[MP2 (PySCF, basis: jun-cc-pV(Q+d)Z)] insertion of BCl into the H₃C–GeH₃ bond: S–T gap of the attacking species = 219.90 kJ mol⁻¹
[CCSD(T) (PySCF, basis: cc-pV(T+d)Z)] insertion of B(OH) into the H₃C–SiH₃ bond: S–T gap of the attacking species = 294.68 kJ mol⁻¹
[CCSD(T) (Psi4, basis: def2-TZVPD)] the insertion of BCl into H3C-SiH3: S–T gap of the attacking species = 241.91 kJ mol⁻¹